When Pb4SSe3 (Pmmm) is calculated with HSE06, the lowest optical phonon frequency at Γ (imaginary shown as negative) is -52.42 cm-1.
When Ni3Cu2 (R-3m) (at 8 GPa) is calculated with r2SCAN, the lowest optical phonon frequency at Γ (imaginary shown as negative) is 83.12 cm-1.
When V2W (I4/mmm) (on the lattice of Ta2W) is calculated with r2SCAN, the lowest optical phonon frequency at Γ (imaginary shown as negative) is 141.5 cm-1.
We ran PBEsol on Au2MgSiTe4 (#82) and found that its lowest optical phonon frequency at Γ (imaginary shown as negative) is 16.77 cm-1.
When KCuAl2Se4 (#82) is calculated with PBEsol, the lowest optical phonon frequency at Γ (imaginary shown as negative) is 35.82 cm-1.
When In2GaAsSb2 (#115) (at 8 GPa) is calculated with r2SCAN, the lowest optical phonon frequency at Γ (imaginary shown as negative) is 19.77 cm-1.
We ran PBEsol on ordered Cs0.5K0.5NaTe (#164) and found that its lowest optical phonon frequency at Γ (imaginary shown as negative) is 42.77 cm-1, its ⟨ε∞⟩ is 4.441 and its polarization-averaged long-wavelength refractive index is 2.107.
We ran MACE-MPA-0 (machine-learned potential) on Ta2BeNb3 (#166) and found that its lowest optical phonon frequency at Γ (imaginary shown as negative) is 73.40 cm-1.
We ran r2SCAN on cubic double perovskite strontium aluminum tantalate (+2.4% uniaxial strain along [001]) and found that its lowest optical phonon frequency at Γ (imaginary shown as negative) is -40.57 cm-1.
When V2CuAl (P4/mmm) is calculated with HISS, the lowest optical phonon frequency at Γ (imaginary shown as negative) is 198.9 cm-1.
When Sc2S2Te (#71) (+4.5% biaxial strain in the (100) plane) is calculated with r2SCAN, the lowest optical phonon frequency at Γ (imaginary shown as negative) is 55.32 cm-1, the ⟨ε∞⟩ is 8.439 and the polarization-averaged long-wavelength refractive index is 2.905.
We ran MACE-MPA-0 (machine-learned potential) on HfTiCu (P4/nmm) and found that its lowest optical phonon frequency at Γ (imaginary shown as negative) is 76.58 cm-1.